[PBEsol ΔSCF on r²SCAN+rVV10 geometries] InGaZnO4 (amorphous, 6.9 surface OH per nm²), Cl atom (in Cl3HOTa; bonded to Ta; accepting an H bond from O; one of 2 alike) of the adsorbed product of the step O-TaCl4* + H2O → O-TaCl3(OH)* + HCl (earlier: TaCl5 binds at O-H and loses Cl as HCl), coverage 0.86 × 10¹⁴ cm⁻² (remark: its lab check passed, but had no case like this; one small patch, and a learned potential made the glass; the surface is metastable, as it has a lower form; the product may have lower forms): core-level Cl 2p3/2 binding energy (from the vacuum level of the adsorbate-free surface, calibrated to one measured line) = 203.55 eV
[r²SCAN+rVV10] non-crystalline SiO2 of normal mass density from a bond-switching simulation, reaction Si-O + NH3 → Si-NH2 + H-O of one molecule with one Si-O bond, scission of a representative 1.61 Å bond, with 4 O around the attacked silicon and 2 Si subtending 146° at the leaving oxygen (remark: the glass is a bond-switching model): calculated gap of the cell at Γ (before the molecule comes) = 6.28 eV, calculated gap of the cell at Γ (with the molecule beside it, before it reacts) = 5.70 eV, calculated gap of the cell at Γ (at the transition state) = 5.25 eV, calculated gap of the cell at Γ (in the product) = 5.91 eV
[a mean-field microkinetic model on RPBE//rev-vdW-DF2 (worse than guessing on published processes)] Ru thermal ALD on Ru(0001) with RuCl4 as the precursor and Si2H6 as the co-reactant, doses: 10 Pa for 2 s then 100 Pa for 10 s, with 5 s purges (remark: this model missed its lab check; some by-products' volatility is assumed): lowest temperature of the ALD window (scanned from 50 to 400 °C) = 50 °C, highest temperature of the ALD window (scanned from 50 to 400 °C) = 400 °C